Relaxed structures from a DFT study of the etch step (*N)2(*NH)Zr(NH2) + HF(g) + H2O(g) → (*N)2(*NH)ZrF + H2O(g) + NH3(g) (HF replacing NH2, with H2O as the proton's relay; Zr in place of the reacting Si atom; the site also has a dative bond to *NH) on β-Si3N4(0001) with 6.0 NH2 and 6.0 NH per nm²

They can include metastable forms, forms that only their symmetry keeps from distorting, and reference structures, such as a clean host or a free molecule. Many lattices were held, and may come from another functional. Learned potentials proposed many of the starting structures, and made any amorphous part.

A slab (1 F, 48 H, 69 N, 1 O, 44 Si and 1 Zr atoms), relaxed in r2SCAN+rVV10 with the first 60 atoms held:
164
Lattice="13.1581 0 0 -6.5791 11.3953 0 0 0 25" pbc="T T F"
H 10.907 0.976 6
H 6.859 1.361 6
H 1.971 1.461 6
H 4.328 4.775 6
H 0.28 5.159 6
H 8.55 5.26 6
H -2.251 8.573 6
H 6.859 8.958 6
H 1.971 9.058 6
H 4.546 1.866 6.36
H -0.657 2.727 6.36
H 9.269 3.005 6.359
H -2.033 5.664 6.36
H 5.922 6.525 6.36
H 2.689 6.803 6.359
H 4.546 9.463 6.36
H -0.657 10.323 6.36
H -3.89 10.602 6.359
N 8.772 0 7.197
Si 10.487 0.212 7.197
Si 7.731 1.379 7.197
Si 1.52 2.207 7.197
N -0.203 2.392 7.197
N 4.609 2.426 7.197
N 8.752 2.779 7.197
N 2.193 3.798 7.197
Si 3.908 4.011 7.197
Si 1.152 5.177 7.197
Si 8.099 6.006 7.197
N -1.97 6.225 7.197
N 6.376 6.191 7.197
N 2.173 6.577 7.197
N -4.386 7.597 7.197
Si -2.672 7.809 7.197
Si 7.731 8.975 7.197
Si 1.52 9.804 7.197
N -0.203 9.989 7.197
N 4.609 10.023 7.197
N -4.406 10.375 7.197
N 4.386 0 8.649
N 10.985 1.02 8.649
N 1.97 1.372 8.649
N 6.783 1.406 8.649
Si 5.059 1.591 8.649
Si -1.152 2.42 8.649
Si 9.251 3.586 8.649
N -2.193 3.799 8.649
N 4.406 4.818 8.649
N 0.203 5.205 8.649
N 8.549 5.171 8.649
Si -1.52 5.389 8.649
Si 5.427 6.218 8.649
Si 2.672 7.384 8.649
N 4.386 7.597 8.649
N -2.173 8.617 8.649
N 1.97 8.969 8.649
N 6.782 9.003 8.649
Si 5.059 9.188 8.649
Si -1.152 10.017 8.649
Si -3.908 11.183 8.649
N 8.764 0.016 10.128
Si 10.489 0.212 10.111
Si 7.727 1.406 10.112
Si 1.512 2.207 10.096
N -0.217 2.393 10.111
N 4.612 2.41 10.104
N 8.749 2.807 10.105
N 2.198 3.803 10.136
Si 3.917 4.001 10.108
Si 1.164 5.187 10.099
Si 8.087 6.001 10.104
N -1.951 6.218 10.095
N 6.361 6.191 10.094
N 2.18 6.597 10.104
N 8.773 7.583 10.117
Si -2.669 7.796 10.097
Si 7.739 8.961 10.092
Si 1.516 9.817 10.097
N -0.207 9.979 10.087
N 4.613 10.016 10.093
N -4.359 10.32 10.062
N 2.02 1.301 11.427
Si -1.137 9.976 11.545
Si -3.873 11.153 11.482
N 10.973 1.007 11.57
N 6.778 1.452 11.581
Si 5.047 1.563 11.556
Si -1.157 2.4 11.587
Si 9.256 3.63 11.557
N -2.184 3.804 11.621
N 4.427 4.795 11.571
N 0.222 5.211 11.564
N 8.551 5.207 11.565
Si -1.507 5.386 11.553
Si 5.425 6.213 11.559
Si 2.671 7.429 11.557
N 4.392 7.605 11.649
N -2.168 8.596 11.552
N 1.962 8.997 11.556
N 6.81 9.046 11.555
Si 5.085 9.198 11.553
N -2.165 11.353 11.624
N 8.755 2.761 12.944
N 6.435 6.245 12.932
N -1.994 6.258 12.944
N -0.147 9.985 12.936
N 4.585 10.066 12.932
Si 10.469 0.225 13.05
Si 7.741 1.397 13.026
N -0.217 2.369 13.035
N 4.387 2.364 12.955
Si 1.188 5.181 12.983
Si 8.129 6.062 13.036
N 2.151 6.593 12.966
Si -2.662 7.827 13.023
Si 7.729 9.025 13.029
Si 1.551 9.821 13.032
N -4.448 10.474 12.978
N 8.755 0.023 13.149
Si 3.928 4.046 13.056
N -4.368 7.665 13.136
N 2.239 3.897 13.251
Zr 1.74 1.903 13.363
H 2.937 6.5 13.612
H 6.082 6.908 13.621
H -3.677 10.366 13.645
H 9.382 2.963 13.72
H -2.19 5.596 13.7
H 4.269 9.43 13.659
H -0.56 10.565 13.66
H 4.854 1.983 13.779
H -0.79 2.838 13.752
N -2.234 8.727 14.437
N 6.753 8.912 14.442
N 6.75 1.422 14.464
N 4.47 4.841 14.466
N 0.214 5.262 14.52
N 8.449 5.282 14.533
N 2.064 9.072 14.481
N 10.955 0.834 14.583
H 7.953 4.401 14.609
H -0.728 4.658 14.624
H 5.418 5.149 14.609
H -1.254 8.871 14.637
H 11.957 0.958 14.659
H -0.083 6.222 14.688
H 1.987 8.09 14.679
H 6.131 9.669 14.689
H 6.525 2.339 14.834
F -1.938 4.025 14.777
H 9.405 5.095 14.829
H 10.54 1.686 14.944
H 7.137 0.863 15.215
H 2.483 9.625 15.213
H 3.942 4.669 15.315
H 0.845 4.953 15.283
H -2.738 8.435 15.266
H 7.216 8.519 15.25
N 2.238 1.44 15.426
H 3.178 1.136 15.671
H 1.618 0.829 15.956
H 2.121 3.071 16.098
O 2.063 4.032 16.41
H 1.886 3.977 17.354
